Q: What does r²SCAN give for ZnSe (F-43m) with Li on 3.12% of the Zn sites (6.9×10²⁰ cm⁻³) (periodic array of neutral dopants, at the undoped r2SCAN lattice) (remark: not checked against measurements)?
A: The (E_VBM − EF)_SOC − (E_VBM − EF)_noSOC for the rigid-band pristine host with the same number of holes is 0.086 eV.